Simulation summary

[DFT-PBEsol] Ca₂MgMoO₆ (010) [P2₁/c]: ionization energy = 6.30 eV
[r2SCAN+rVV10] Cu₃SbS₃ (100) [Pnma]: ionization energy = 5.16 eV
[DFT-r2SCAN] BiTa₃O₉ (102̄) [P2₁/m]: ionization energy = 6.91 eV
[DFT-r2SCAN] LuRhO₃ (121) [Pnma]: ionization energy = 5.20 eV
[r2SCAN+rVV10] NaBiTe₂ (110) [C2/c]: ionization energy = 4.86 eV
[r2SCAN+U+rVV10] MoSiO₅ (110) [Pnma]: ionization energy = 8.70 eV
[DFT-r2SCAN] Ca₂MgSc₂HfO₈ (010) [P2₁/c]: ionization energy = 5.81 eV
[r2SCAN+rVV10] Sr2HgO3 [R-3m], (10-14) surface: ionization energy = 4.53 eV